Simulation summary

| compound | space group | case | method | remark | result |
|---|---|---|---|---|---|
| Mg8Pd2Sn3 | Cmmm | - | r2SCAN+rVV10 | - | computed bandgap energy 0.0 eV |
| monoclinic Pd4Au3 | C2/m | - | r2SCAN meta-GGA | - | volume per atom 16 Å³/atom |
| monoclinic VMoAs4(010) slab | Cm | 9.8 Å film | HSE06 hybrid DFT | - | electronic density of states near the Fermi level (within about 0.2 eV) 0.239 states/eV per atom |
| monoclinic Ir2CoGe4 | C2/m | - | DFT (PBEsol) | - | electronic density of states near the Fermi level (within about 0.2 eV) 0.450 states/eV per atom; G_VRH 51.47 GPa; Young's modulus E in the Hill approximation 137.4 GPa; isotropic Poisson ratio (VRH) 0.335; polycrystalline longitudinal elastic wave velocity v_l 4.373 km s⁻¹; v_t (polycrystal) 2.180 km s⁻¹ |
| monoclinic SrYF5 | C2/c | Cl dopant on a F site (2-fold site), 1 in 20 | r2SCAN+D3(BJ)-ATM | - | computed widest band gap in the vicinity of the Fermi level 7.256 eV; computed E_LUMO − E_HOMO 7.256 eV |
| tetragonal SrPdAuAs2(100) slab | P4/nmm | 4.5 Å film | vdW-DF3-opt1 | doubtful | electronic density of states near the Fermi level (within about 0.2 eV) 0.394 states/eV per atom |
| orthorhombic Al4P3As | Pmm2 | neutral As vacancy, 32-atom cell, from the pure elements | HSE06 hybrid DFT | - | E_form 4.3 eV |
| tetragonal LiTlSe2 | I-42d | - | r2SCAN meta-GGA | - | lattice constant a 6.019 Å; c-axis length 12.06 Å |
| Sc6PtSe2 | P-62m | - | r2SCAN meta-GGA | - | electronic density of states near the Fermi level (within about 0.4 eV) 0.985 states/eV per atom |
| KV2Br5Cl | Cm | - | SevenNet-0 (machine-learned potential) | - | volume per atom 32 Å³/atom |
| monoclinic In4TaNb3O16 | C2 | - | mBJ | - | computed bandgap energy 3.9 eV |
| Ag2CdSiS4 | Pmn21 | Sb substituting for Si, 1 in 4 | PBEsol+D3 | doubtful: it includes the strain energy of another functional's geometry | substitution energy 2.8 eV |